LDA (VWN) gives FeAl$_{6}$Ge$_{2}$ [#189] a calculated band gap E$_{g}$ of 0.0 eV.

DFT (PBEsol) gives Zn3CdIr4Rh4Al4 [P-43m] (on the lattice of Mg3CdIr4Rh4Al4) (remark: doubtful) a mean density of states in a window of roughly ±0.4 eV centred on E$_{F}$ of 0.353 states/eV per atom.

DFT-LDA gives V$_{2}$PdAuS$_{4}$ [#149] a mean density of states in a window of roughly ±0.4 eV centred on E$_{F}$ of 0.485 states/eV per atom.

PET-OMAD-S (machine-learned potential) predicts that hexagonal Ti$_{3}$Sn (+1% biaxial strain in the (0001) plane) has a V/N of 18 A^3/atom.